Calculated properties

hexagonal La$_{2}$O$_{3}$ in P-3m1, trigonal, neutral copper interstitial (Cu$_{\mathrm{i}}$), calculated in a cell of 30 atoms / PBEsol (remark: doubtful) / net spin moment of the cell 0.128 μB / largest spin moment on one atom 0.026 μB
rhombohedral Hf$_{3}$MoC$_{4}$ in R-3m, rhombohedral, neutral molybdenum antisite on the hafnium site (MoHf) (site 1 of 2), calculated in a cell of 32 atoms / PBEsol / mean outward shift of the defect site's first shell of neighbours -0.055 Å / largest shift of a host atom 0.193 Å
hcp Rh in P63/mmc, (10-11) surface, 8.3 Å film / MEAM (force field) / surface energy 2.75 J/m²
monoclinic ordered Sn$_{0.2}$Si$_{0.8}$ in Cm, monoclinic / LDA / computed gap between filled and empty levels 0.094 eV
In2Ga2As3P in Cm / HSEsol / computed band gap 0.70 eV
orthorhombic Fe$_{4}$CoPdNi$_{2}$ in Amm2, orthorhombic, neutral iron antisite on the palladium site (FePd), relative to the pure elements, supercell of 32 atoms / vdW-DF (remark: doubtful: it includes the strain energy of another functional's geometry) / formation energy -0.24 eV
tetragonal CsCo$_{2}$As$_{2}$ in I4/mmm, tetragonal, copper replacing cobalt (CuCo), 1 out of 10 / optB88-vdW (remark: doubtful: it includes the strain energy of another functional's geometry) / substitution energy 1.04 eV
rhombohedral B$_{2}$SbAs in R3m, rhombohedral, germanium replacing boron (GeB) (next to 3 As and 1 Sb), 1 out of 16 / r2SCAN / lattice constant a 3.608 Å / lattice constant c 35.10 Å / mean distance from the doped site to its 4 nearest neighbours 2.442 Å / change in volume per atom 3.385 %
Nb, (001)-oriented slab, ~12 Å thick, outermost Nb replaced by Mo / PBE / mean distance to the nearest neighbour 2.746 Å / height between the outermost atoms 9.299 Å / distance from a replaced site to the nearest atom of the rest of the film 2.675 Å
orthorhombic Sc$_{5}$InN$_{6}$ in Cmmm, orthorhombic, sulfur replacing nitrogen (SN) (site 3 of 4), 1 out of 12 / PBEsol (remark: doubtful) / substitution energy 1.23 eV
3R-LaCuO$_{2}$, biaxially strained by -1.5% in the ordered crystal's own (0001) plane / HSE06 / computed widest gap near the Fermi level 3.975 eV / computed gap between filled and empty levels 3.975 eV
tetragonal Fe$_{2}$AsCl in P4mm, tetragonal / LDA / density of states within about 0.4 eV of the Fermi level 0.678 states/eV per atom / spin polarisation near the Fermi level -8.09 % / largest spin moment on one atom 1.984 μB
rhombohedral ScBiAl$_{2}$O$_{6}$ in R3, rhombohedral, neutral scandium vacancy (VSc), relative to the pure elements, supercell of 40 atoms / LDA (remark: doubtful: it includes the strain energy of another functional's geometry) / formation energy 12.40 eV
rhombohedral ordered PbSe$_{0.5}$Te$_{0.5}$(11-20) in R-3m, rhombohedral, 8.9-Å-thick slab / HSE06 / ionization potential 5.05 eV
trigonal Cs$_{3}$ScV$_{2}$O$_{8}$ in P-3m1, trigonal / PBE / lattice constant a 5.974 Å / lattice constant c 8.472 Å / density 4.272 g/cm³ / mean distance to the nearest neighbour 2.064 Å / mean distance from Cs to its 7 nearest neighbours 3.235 Å
LiCd in Fd-3m, (311) surface, 7.8 Å film / PBE+D3(BJ) / work function 3.51 eV
tetragonal Na$_{6}$AsPSe$_{8}$ in P-4, tetragonal, neutral sodium vacancy (VNa) (site 3 of 4), relative to the pure elements, supercell of 32 atoms / r2SCAN (remark: doubtful: it includes the strain energy of another functional's geometry) / formation energy 2.90 eV
hexagonal LaH$_{2}$F in P6/mmm, hexagonal, oxygen replacing hydrogen (OH), doped with 12.5% oxygen / PBE / computed widest gap near the Fermi level 2.830 eV / computed gap between filled and empty levels 0.000 eV
hexagonal NbReB$_{4}$ in P-6m2, hexagonal / LDA / density of states within about 0.4 eV of the Fermi level 0.295 states/eV per atom
orthorhombic MoReS$_{2}$Te$_{2}$ in Imm2, orthorhombic, neutral sulfur antisite on the molybdenum site (SMo), relative to the pure elements, supercell of 24 atoms / PET-OMAD-S (machine-learned potential) / formation energy 3.16 eV
RhCo in P63/mmc / vdW-DF2 / density of states within about 0.2 eV of the Fermi level 1.337 states/eV per atom / mean Fermi velocity 3.151 10⁵ m/s / spin polarisation near the Fermi level -31.82 % / largest spin moment on one atom 1.801 μB
trigonal ordered W$_{0.5}$Mo$_{0.5}$SeTe in P3m1, trigonal, bismuth replacing tellurium (BiTe) (next to 3 Mo), 1 out of 8 / PBE+D3(BJ) / lattice constant a 3.383 Å / lattice constant c 13.23 Å / mean distance from the doped site to its 3 nearest neighbours 2.865 Å / change in volume per atom 0.030 %
zinc-blende GaSb in F-43m / LDA / shear modulus (Hill average) 31.58 GPa / Young's modulus (Hill average) 79.22 GPa / elastic constant C11 83.79 GPa / elastic constant C12 38.69 GPa / elastic constant C44 39.58 GPa / Poisson's ratio (Hill average) 0.254 [measured: shear modulus = 35.4 GPa (zincblende, isotropic polycrystal average), Young's modulus = 76 GPa (sphalerite), C11 = 88.38 GPa (zinc blende, 300 K), C12 = 40.23 GPa (cubic), C44 = 43.3 GPa (single crystal, 298 K, adiabatic), Poisson's ratio = 0.31 (zincblende)]
L1₁-ordered PtCu(11-20), 5.5-Å-thick slab / r2SCAN (remark: doubtful) / density of states within about 0.2 eV of the Fermi level 0.656 states/eV per atom